With DLPNO-CCSD(T)/CBS//B3LYP-D4 plus ωB97M-V/SMD solvation with no outer waters, we obtain for the reaction [Zn(NH3)4]²⁺ + NH3 ⇌ [Zn(NH3)5]²⁺ in aqueous solution (remark: the same calculation in ωB97M-V/SMD missed its lab check; the method's mean absolute error on like measurements is 9.5 log units) a log stability constant (log₁₀ K) at 25 °C of -2.7.
With DFT-r2SCAN, we obtain for mode I cleavage on (110) in TiAl3 intermetallic [I4/mmm, #139] (D022 structure, cut between atomic planes 1.35 Å apart, with Al outermost on one side and Ti and Al on the other) (remark: not checked against measurements; may depend on the slab's thickness; r2SCAN probably overstates the clean faces' magnetism) a work of cleavage into two relaxed (1×1) surfaces of 3.40 J m⁻².